Calculated properties

Au_Mg in MgHfN2 [I41/amd] (1 in 8) was studied in LDA (remark: doubtful: it includes the strain energy of another functional's geometry), where its substitution energy equals 5.49 eV.
Ti substituting for Sc in ScOF [Fddd] (1 in 8) was studied in r2SCAN, where its substitution energy equals 2.19 eV.
Within SevenNet-0+D3(BJ) (machine-learned potential), Pt_Si in silicon(IV) oxide (SiO2) [I-42d] (1 in 16) is found to have a substitution energy of 9.74 eV.
Within LDA, Ag_Cu in Cu2NiZnTe4 [I-42m] (1 in 8) (remark: doubtful: it includes the strain energy of another functional's geometry) is found to have a substitution energy of 0.22 eV.
Se_W (5-fold site) in La2W2O9 [P-1] (1 in 4) was studied in GAM (remark: doubtful: it includes the strain energy of another functional's geometry), where its substitution energy equals 5.15 eV.
Within SevenNet-l3i5 (machine-learned potential), F_O (site 1 of 4) in magnesium metasilicate (MgSiO3) [Imm2] (1 in 18) is found to have a substitution energy of 0.06 eV.
N_O (site 2 of 3) in barium tungsten oxide (BaWO4) [P21/m] (1 in 16) was studied in LDA (remark: doubtful: it includes the strain energy of another functional's geometry), where its substitution energy equals 4.46 eV.
Within PBEsol, Fe_V in Ta2NbVN4 [P-6m2] (1 in 4) is found to have a substitution energy of 3.01 eV.
Cd substituting for Ag in LaY4Ag [P4/mmm] (1 in 4) was studied in mBEEF (remark: doubtful: it includes the strain energy of another functional's geometry), where its substitution energy equals -0.05 eV.
P substituting for N (site 3 of 6) in Sc4In3AlN8 [Pmm2] (1 in 16) was studied in r2SCAN, where its substitution energy equals 3.25 eV.
Within SevenNet-l3i5 (machine-learned potential), Cl_Br in a sheet of Sr2SeBr2 (1 in 14) is found to have a substitution energy of -0.40 eV.
Within HSE06+D3(BJ), P_Se (site 4 of 7) in Hf2Zr3Se7Te3 [P1] (1 in 14) is found to have a substitution energy of 1.80 eV.
Bi_Ge in IrNiGe2Si2 [R-3m] (1 in 8) was studied in SevenNet-0 (machine-learned potential) (remark: doubtful: it relaxed to a cell whose proportions differ from the given one's by over 8%), where its substitution energy equals 0.62 eV.
Within PBEsol, Y_Pd in B2 PdIn (1 in 16) is found to have a substitution energy of 0.97 eV.
Hf_Nb in TiTa6Nb2 [P-3m1] (1 in 8) was studied in MS-B86bl (remark: doubtful: it includes the strain energy of another functional's geometry), where its substitution energy equals 0.40 eV.
N_S in antimony sulphoiodide (SbSI) [C2/m] (1 in 12) was studied in rVV10, where its substitution energy equals 2.64 eV.
Within WC, Sb_N in wurtzite indium mononitride (1 in 18) (remark: doubtful: it includes the strain energy of another functional's geometry) is found to have a substitution energy of 2.71 eV.
Si_As (next to 4 Al) in Al2BP2As [P3m1] (1 in 8) was studied in PBEsol, where its substitution energy equals 1.55 eV.
Within vdW-DF-cx, Au_Cu in Nb3Mo3CuAl [R3] (1 in 4) (remark: doubtful: it includes the strain energy of another functional's geometry) is found to have a substitution energy of -0.64 eV.
Within r2SCAN, C_N (site 2 of 2) in Hf2Ti3N4 [P-3m1] (1 in 16) is found to have a substitution energy of 1.39 eV.
Pb_In (site 1 of 4) in In4Al3As6Sb [Cm] (1 in 12) was studied in SevenNet-0 (machine-learned potential), where its substitution energy equals 0.75 eV.
Within r2SCAN, Cd_Ag in Ca4MgAg [P4/mmm] (1 in 4) is found to have a substitution energy of -0.15 eV.
Within PBEsol, Hg_Al in Ba2CaAl2As4 [P-1] (1 in 8) is found to have a substitution energy of 0.96 eV.
P_Sb (site 2 of 4) in In4AlAsSb4 [Imm2] (1 in 12) was studied in PET-OMAD-S+D3(BJ) (machine-learned potential), where its substitution energy equals -0.28 eV.
Nb substituting for Zr in Hf2ZrIrAu2Al3 [Amm2] (1 in 4) was studied in optB86b-vdW (remark: doubtful: it includes the strain energy of another functional's geometry), where its substitution energy equals 1.17 eV.
Within r2SCAN+rVV10, Pb_In (9-fold site) in La5In3O [Fmmm] (1 in 12) is found to have a substitution energy of -0.50 eV.
Vanadium substituting for titanium (3-fold site) in Ti4W4C5 [R3m] (1 in 8) was studied in PBEsol, where its substitution energy equals 0.77 eV.
Gd_Ca in powellite (calcium molybdenum oxide) (1 in 4) was studied in r2SCAN (remark: doubtful: it includes the strain energy of another functional's geometry), where its substitution energy equals -0.30 eV.
Within PBEsol, Pb_Si in stannite Cu2ZnSiTe4 (1 in 5) is found to have a substitution energy of 0.25 eV.
Within rVV10, Cd_Ga (site 2 of 4) in Ga4Te3S [P-3m1] (1 in 24) is found to have a substitution energy of 0.75 eV.
Within vdW-DF-cx, Si_Sn (site 1 of 2) in SnGe [P-4m2] (1 in 16) (remark: doubtful: it includes the strain energy of another functional's geometry) is found to have a substitution energy of 0.21 eV.
Within PBEsol, Se_P in B2PAs [Cm] (under +1.2% of biaxial strain in the (10-10) plane ({211} on the underlying cubic axes), 1 in 9) (remark: doubtful) is found to have a substitution energy of 2.06 eV.